Simulation summary

| Compound | Symmetry | Functional | Volume per atom [Å³/atom] |
|---|---|---|---|
| Zn3HgMg3S7 | R3m, no. 160 | PBEsol | 21.5 |